* the aqueous cleavage of the Si-O bond of Si(OH)3-OSn(OH)3 (a cluster model of a silicate of Sn) by OH⁻, 3 further explicit waters, etchant at 1 mol/L, an alternative to the lowest path found, associative path: ωB97M-V/C-PCM//B3LYP-D4 (remark: this method missed its lab check; the metal has fewer neighbors than in many solids, so may react far more easily than its film; the metal may hold too few waters; forms with a further bridge, which can be much lower, were left out) Gibbs energy barrier at 25 °C (largest rise from the reactants or any minimum reached first) 109.9 kJ/mol